DFT results

Crystal & Symmetry & System & Functional & Remark & Surface energy [J/m²] \\
\hline
(100)-oriented orthorhombic magnesium silicon nitride surface & Pna21 & d_slab = 13.2 Å & AM05 & doubtful: it includes the strain energy of another functional's geometry & 2.07 \\
(10-10)-oriented 2H-gallium antimonide surface & - & d_slab = 7.5 Å & PBE+D3(BJ) & doubtful: it includes the strain energy of another functional's geometry & 0.58 \\
fluorite-type CoSi2 & Fm-3m & (110) surface, 3.8 Å film & PBE & doubtful: it includes the strain energy of another functional's geometry & 1.65 \\
(110)-oriented cubic VCoSi surface & F-43m & d_slab = 11.4 Å & r2SCAN & - & 2.95 \\
(010)-oriented monoclinic BaAu2PbO4 surface & C2/m & d_slab = 7.6 Å & r2SCAN & doubtful: it includes the strain energy of another functional's geometry & 0.40 \\
(11-20)-oriented trigonal TaVC surface & P3m1 & d_slab = 6.1 Å & MACE-MPA-0 (machine-learned potential) & - & 2.99 \\
D019 Ti3In & P63/mmc & (0001) surface, 9.5 Å film & PBEsol & - & 1.88 \\
(001)-oriented orthorhombic tricobalt boride surface & Pnma & d_slab = 6.5 Å & PBEsol & - & 3.06 \\
(010)-oriented Co2Si-type dinickel germanide surface & - & d_slab = 3.8 Å & PBEsol & - & 1.84 \\
(010)-oriented orthorhombic Ta2NbN3 surface & Imm2 & d_slab = 4.5 Å & PW91 & doubtful: it includes the strain energy of another functional's geometry & 3.25 \\
O3-NaCoO2 & R-3m & (11-20) surface, 4.3 Å film & PET-OMat-S (machine-learned potential) & - & 1.02 \\
HfO2 & P42/nmc & (100) surface, 7.1 Å film & PBE & doubtful: it includes the strain energy of another functional's geometry & 1.04 \\